[r²SCAN] AlCCrTi(10-10) surface in P-3m1, trigonal, 5.1 Å thick layer (remark: doubtful): WF = 4.39 eV